{"compound": "monoclinic CuAuSeS3", "space_group": "P21/m", "method": "r2SCAN", "Se–S nearest-neighbor distance [Å]": 2.25, "Cu–S nearest-neighbor distance [Å]": 2.28, "Au–S nearest-neighbor distance [Å]": 2.38}
{"compound": "rhombohedral Zn3SnSb3", "space_group": "R-3", "method": "r2SCAN+rVV10", "Zn–Sb nearest-neighbor distance [Å]": 2.69, "Sn–Sb nearest-neighbor distance [Å]": 3.08}
{"compound": "tetragonal Rb2CuHgF6", "space_group": "I4/mmm", "method": "r2SCAN+U", "Cu–F nearest-neighbor distance [Å]": 1.92, "Hg–F nearest-neighbor distance [Å]": 2.12, "Rb–F nearest-neighbor distance [Å]": 3.04}
{"compound": "tetragonal NaCaHgF6", "space_group": "P42nm", "method": "r2SCAN", "Hg–F nearest-neighbor distance [Å]": 2.08, "Ca–F nearest-neighbor distance [Å]": 2.20, "Na–F nearest-neighbor distance [Å]": 2.21}
{"compound": "Ca3RhGe3", "space_group": "Cmcm", "method": "r2SCAN", "Rh–Ge nearest-neighbor distance [Å]": 2.55, "shortest Ge–Ge distance [Å]": 2.63, "Ca–Ge nearest-neighbor distance [Å]": 3.03}
{"compound": "orthorhombic Zr6Zn2In", "space_group": "Immm", "method": "r2SCAN", "shortest Zn–Zn distance [Å]": 2.45, "Zr–Zn nearest-neighbor distance [Å]": 2.74, "Zn–In nearest-neighbor distance [Å]": 3.00, "Zr–In nearest-neighbor distance [Å]": 3.07}
{"compound": "monoclinic Pb2HgO2F2", "space_group": "C2/m", "method": "r2SCAN", "Hg–O nearest-neighbor distance [Å]": 2.01, "Pb–F nearest-neighbor distance [Å]": 2.32}
{"compound": "tetragonal Y2Hf2Sn2N", "space_group": "I4/mmm", "method": "r2SCAN", "Hf–N nearest-neighbor distance [Å]": 2.19, "Y–N nearest-neighbor distance [Å]": 2.65, "Hf–Sn nearest-neighbor distance [Å]": 3.09}
{"compound": "LuPtAs", "space_group": "P63/mmc", "method": "r2SCAN", "Pt–As nearest-neighbor distance [Å]": 2.47, "Lu–Pt nearest-neighbor distance [Å]": 2.96, "Lu–As nearest-neighbor distance [Å]": 2.98}
{"compound": "hexagonal Zr4GaSnN2", "space_group": "P-6m2", "method": "r2SCAN", "Zr–N nearest-neighbor distance [Å]": 2.26, "Zr–Ga nearest-neighbor distance [Å]": 2.92, "Zr–Sn nearest-neighbor distance [Å]": 3.06}
{"compound": "monoclinic AgTa2O6", "space_group": "C2/m", "method": "r2SCAN", "Ta–O nearest-neighbor distance [Å]": 1.80, "Ag–O nearest-neighbor distance [Å]": 2.10}
{"compound": "monoclinic LaPdAuSn2", "space_group": "P21/m", "method": "r2SCAN", "Pd–Sn nearest-neighbor distance [Å]": 2.65, "Au–Sn nearest-neighbor distance [Å]": 2.67, "La–Pd nearest-neighbor distance [Å]": 3.30}